compound  case  method  remark  result
Ti at the Ir(111)/TaN(0001) coincidence interface with Ta-terminated WC-type TaN  one solute atom per 1.02 nm², matched at 16:13 surface cells, rotated by 13.9°, TaN strained by 2.7% and 2.7%  DFT-PBEsol  the same calculation in r2SCAN missed its lab check; an idealized interface, with no sites tried inside the TaN; the conductor would break within itself first  ΔW_sep per solute atom (Rice-Wang), solute on the Ir fracture surface, negative for embrittlement -0.34 eV
B at the coincidence interface of Rh(111) with Ti(0001)  one solute atom per 1.00 nm², matched at 16:13 surface cells, rotated by 13.9°, Ti strained by 1.6% and 1.6%  DFT-r2SCAN  this method missed its lab check; an idealized interface, with no sites tried inside the Ti; a lower structure may exist; a lower, rearranged form on a fracture surface isn't counted; the conductor would break within itself first  ΔW_sep per solute atom (Rice-Wang), solute on the Ti fracture surface, negative for embrittlement 1.14 eV; areal change in interface separation energy caused by the solute, solute left on the Ti surface 0.18 J/m2
Zn at the coincidence boundary between Cu (111) and hexagonal wurtzite AlN (0001̄) terminated by N  one solute atom per 0.72 nm², matched at 13:9 surface cells, rotated by 13.9°, AlN strained by -2.2% and -2.2%  DFT-r2SCAN  this method missed its lab check; an idealized interface, with no sites tried inside the AlN; the cell's two interfaces act on each other across the thin layer; the conductor would break within itself first; the fracture surfaces are metastable  ΔW_sep per solute atom (Rice-Wang), solute on the Cu fracture surface, negative for embrittlement 0.19 eV; areal change in interface separation energy caused by the solute, solute left on the Cu surface 0.04 J/m2
Ta at the coincidence boundary between Rh (111) and hexagonal wurtzite AlN (0001̄) terminated by N  one solute atom per 0.75 nm², matched at 4:3 surface cells, rotated by 30°, AlN strained by -0.1% and -0.1%  DFT-PBEsol  the same calculation in r2SCAN missed its lab check; an idealized interface, with no sites tried inside the AlN  ΔW_sep per solute atom (Rice-Wang), solute on the Rh fracture surface, negative for embrittlement 0.48 eV
F at the coincidence interface of Ru(0001) with Si-terminated 3C-SiC(111)  one solute atom per 0.76 nm², matched at 4:3 surface cells, rotated by 30°, SiC strained by 1.4% and 1.4%  RPBE  the same calculation in r2SCAN missed its lab check; an idealized interface, with no sites tried inside the SiC; includes a transfer of charge that parted faces wouldn't have  Rice-Wang change in cleavage work per impurity atom (negative when embrittling), impurity left on the SiC side of the cleaved interface -4.50 eV
Al impurity at the coincidence-matched Rh(111)/bilayer-graphene heterointerface  one solute atom per 0.81 nm², matched at 13:16 surface cells, rotated by 13.9°, graphene strained by -1.6% and -1.6%  RPBE+D4  the same calculation in r2SCAN missed its lab check; an idealized interface, with no sites tried inside the graphene; its dispersion energy is unsure; its electronic state is unsure  ΔW_sep per solute atom (Rice-Wang), solute on the Rh fracture surface, negative for embrittlement -0.09 eV
Mo substituting for Ru at the coincidence interface of RuAl(110) with Si-terminated 3C-SiC(111)  one solute atom per 1.64 nm², matched at 13:20 surface cells, rotated by 16.1°, SiC strained by 0.8% and -1.3%  RPBE  the same calculation in r2SCAN missed its lab check; an idealized interface, with no sites tried inside the SiC; includes a transfer of charge that parted faces wouldn't have  Rice-Wang change in cleavage work per impurity atom (negative when embrittling), impurity left on the SiC side of the cleaved interface 1.12 eV
gallium at the coincidence-lattice interface between the (001) faces of Mo and TiN  one solute atom per 0.79 nm², matched at 8:9 surface cells, rotated by 45°, TiN strained by -0.7% and -0.7%  DFT-PBEsol  the same calculation in r2SCAN missed its lab check; an idealized interface, with no sites tried inside the TiN  Rice-Wang change in cleavage work per impurity atom (negative when embrittling), impurity left on the TiN side of the cleaved interface 2.59 eV